Computed values

Q: What does PBEsol give for VTaNb (space group I4mm)?
A: The elastic Debye temperature is 253.9 K.